DFT results

crystal & symmetry & functional & ΔE$_{f}$ [eV per atom] \\
\hline
NiTlF$_{6}$ & R$\bar{3}$ & DFT (r2SCAN) & -1.93 \\